Calculated properties

transition-state theory on optB88-vdW//r2SCAN+rVV10 (no better than guessing on published processes) run on bare W(110) versus amorphous Si3N4 with 4.3 NH2 and 4.3 NH per nm², initial uptake of bis(tert-butylimido)bis(dimethylamido)molybdenum after the inhibitor acetylacetone (enol) (100 Pa; a full layer wherever it stays), precursor at 10 Pa (remark: r2SCAN+rVV10 missed its lab check on sticking probabilities; first steps on ideal surfaces, not a film's selectivity; one patch of a glass that a learned potential made; the limits are for a further step that takes 1 s or no time; the slab has a lower form; this approach missed its lab check on selectivity; uptake on W(110) is rough) finished: lower limit of log10 of the uptake-rate ratio W(110)/Si₃N₄ at 150 °C = 19.5, lower limit of log10 of the uptake-rate ratio W(110)/Si₃N₄ at 250 °C = 13.6, lower limit of log10 of the uptake-rate ratio W(110)/Si₃N₄ at 350 °C = 11.0, upper bound on log10 of the uptake-rate ratio, W(110) to Si₃N₄, at 150 °C = 41.5, upper bound on log10 of the uptake-rate ratio, W(110) to Si₃N₄, at 250 °C = 33.3, upper bound on log10 of the uptake-rate ratio, W(110) to Si₃N₄, at 350 °C = 27.8